Calculated properties

Crystal & Case & Theory & Remark & Result \\
\hline
hydrogen-terminated silicon (100)-(2×1) with singly capped dimer atoms, modified by adding 2.5 × 10¹⁴ cm⁻² of HCl & recoil ejection of SiHCl2 from the surface, kick along the outward normal to the group SiHCl2 as a whole, which has 1 Si-Si bond to the surface and whose Si lies 1.08 Å below the highest atom, 1.18 nm² cell at 0 K & RPBE on r²SCAN geometries & the same calculation in r2SCAN missed its lab check on differences between elements' cohesive energies & frozen-atom removal energy (to take neutral SiHCl2 far away with every atom frozen) 2.44 eV \\
α-cristobalite SiO2(101) with 2.4 OSiMe3 and 2.4 OH per nm² & recoil ejection of CH3 from the surface, kick along the outward normal to the group CH3 as a whole, which has 1 C-Si bond to the surface and whose C lies 1.00 Å below the highest atom, 1.63 nm² cell at 0 K & r²SCAN+rVV10 on r²SCAN geometries & not checked against measurements & frozen-atom removal energy (to take neutral CH3 far away with every atom frozen) 4.36 eV \\
initially bare TiN(100), then modified (N replaced by 3 Cl: 1.4 per nm²) & recoil ejection of Cl from the surface, kick along the outward normal to the Cl atom, which has 4 Cl-Ti bonds to the surface and lies 0.95 Å below the highest atom, 0.71 nm² cell at 0 K & DFT (r2SCAN) & not checked against measurements & frozen-atom removal energy (to take neutral Cl far away with every atom frozen) 4.58 eV \\
TaC(100) surface without adsorbates & recoil ejection of C from the surface, kick along the outward normal to the C atom, which has 5 C-Ta bonds to the surface and is outermost, 0.79 nm² cell at 0 K & PBEsol on r²SCAN geometries & not checked against measurements & frozen-atom removal energy (to take neutral C far away with every atom frozen) 9.48 eV \\